Calculated properties

[TASK] C_O + H near the interface of amorphous SiO2 on amorphous InGaZnO4, 6.7 Å into the amorphous InGaZnO4 from interface 2 (remark: one site in one model; the glass itself may hold the carrier; the passivant doesn't stay bonded at the defect; a nearby site is lower; a lower state of another sort isn't counted; includes a wider rearrangement of the stack; an unsure charge correction; its depth differs with its charge; the same calculation in HSE06 missed its lab check): (+7/+3) charge transition level above the a-InGaZnO4 VBM = 1.69 eV